Q: What does r2SCAN meta-GGA give for V_O + F near the interface of a-Al₂O₃ on a-InGaZnO₄ (2.4 Å into the amorphous InGaZnO4 from interface 1) (remark: one site in one model; a nearby site is lower; a lower state of another sort isn't counted; a lower structure may be missing; not checked against measurements)?
A: The binding energy (positive if bound) relative to interstitial F 6.3 Å into the amorphous InGaZnO₄, Fermi level at the VBM of amorphous InGaZnO₄ is 1.18 eV and the binding energy relative to interstitial F 6.3 Å into amorphous InGaZnO₄, bound positive, midgap Fermi level of amorphous InGaZnO₄ is 1.96 eV.